DFT results

We ran HSE on Hf₂CrS₄ [C2/m] and found that its theoretical band gap is 0.00 eV.